Q: What does r²SCAN give for Cu4InGa in F-43m?
A: The compression modulus is 122 GPa.

Q: What does r²SCAN give for Lu2Mo2C3 in C2/m?
A: The compression modulus is 173 GPa.